{"compound": "gas-phase reaction Cu(iPr-amd)2 → Cu(iPr-amd) + iPr-amd", "system": "iPr-amd: N,N'-diisopropylacetamidinato", "method": "PBE0-D3(BJ)", "r_min(Cu–N), leaving ligand, reactant [Å]": 1.982, "longest copper-nitrogen distance to the departing ligand in the reactant [Å]": 2.010, "total Wiberg-Mayer bond index to the leaving ligand": 0.65, "Σq_Bader over the atoms of the leaving ligand, reactant state [e]": -0.54, "electronic dissociation energy to frozen fragments [kJ mol⁻¹]": 334}